First-principles data

[DFT (r2SCAN)] delafossite LaCuO₂ (#166): density ρ = 5.38 g/cc, signed distance to the hull of all other phases (positive above) = 19 meV per atom, cohesive energy = 5.87 eV per atom
[DFT (r2SCAN)] RbLa₂H₂S₂ (#164): density ρ = 4.24 g/cc, signed distance to the hull of all other phases (positive above) = 45 meV per atom, cohesive energy = 4.28 eV per atom, DOS(EF) = 0.17 per eV per atom
[r²SCAN+rVV10] rhombohedral boron monosulfide: density ρ = 2.59 g/cc, signed distance to the hull of all other phases (positive above) = -47 meV per atom, cohesive energy = 5.18 eV per atom
[r²SCAN+rVV10] beta-dizinc pyrophosphate (#12): density ρ = 4.32 g/cc, signed distance to the hull of all other phases (positive above) = -19 meV per atom, cohesive energy = 4.99 eV per atom [experimental value: Zn2P2O7 (α, C2/c): density 4.1 g/cm³ (directly measured density)]
[r²SCAN+rVV10] Ga₂PTe (#160): density ρ = 4.91 g/cc, signed distance to the hull of all other phases (positive above) = 57 meV per atom, cohesive energy = 3.43 eV per atom
[DFT (r2SCAN)] CaY₄Pd₂Bi (#140): density ρ = 6.43 g/cc, signed distance to the hull of all other phases (positive above) = 40 meV per atom, cohesive energy = 4.38 eV per atom, DOS(EF) = 0.84 per eV per atom
[DFT (r2SCAN)] RbAuF₆ (#148): density ρ = 5.20 g/cc, signed distance to the hull of all other phases (positive above) = -187 meV per atom, cohesive energy = 2.89 eV per atom
[r²SCAN+rVV10] CrB-type calcium monosilicide (#63): density ρ = 2.41 g/cc, cohesive energy = 4.14 eV per atom, DOS(EF) = 0.376 per eV per atom [experimental value: density 2.39 g/cm³ (orthorhombic, 298 K)]